DFT results

Pd₂Pt₅Au₃Ag [Cm] by EAM (force field) -> G_VRH 47.95 GPa, Hill-averaged Young's modulus 134.4 GPa, maximum phonon frequency at Γ (simulation cell) 172.8 cm⁻¹, mixing energy relative to Pd₂Au₈Ag and Pd₂Pt₈Ag in the C2/m structure 115.9 meV atom⁻¹, VRH Poisson's ratio 0.402, vL (polycrystal) 3.969 km/s
Ca2AgSi3 [Fmmm], Sn substituting for Si (site 2 of 2), 1 in 12 by HSE06 -> substitution energy E_sub 0.45 eV
ScCu₄P₂ [P4₂/mnm], neutral P vacancy defect (Vac_P), supercell size: 28 atoms, reference: pure elements by r2SCAN -> formation enthalpy 2.34 eV
CdIn₂SnAs₂P₂ [Fmm2] by TASK -> electron effective mass 0.07 mₑ
FrRbK₂Br₃Cl [Pm] by r2SCAN -> calculated band gap 4.79 eV
RhCo4 [I4/mmm], (110) surface, 5.4 Å film by PBEsol -> work function Φ 4.90 eV
Mo₄S₅Se₃ [P3m1], neutral Mo vacancy defect (Vac_Mo) (site 4 of 4), cell size N_atoms = 36 by LDA -> calculated energy of the lowest unoccupied state relative to the highest occupied state 0.000 eV
MnFe₂Pd₄Ni₅ [P4/mmm] by PET-OMat-S (machine-learned potential) -> c44 116.1 GPa, VRH Poisson's ratio 0.100